Calculated properties

SiC (P63mc), P migration by the vacancy mechanism, 4H, on Si's site, paired with a vacancy of Si, charge -2, unpaired electrons: 1
functional: HSE06 hybrid DFT
E_mig within the (0 0 1) plane: 3.56 eV
highest transition-state energy among solute hops: 3.56 eV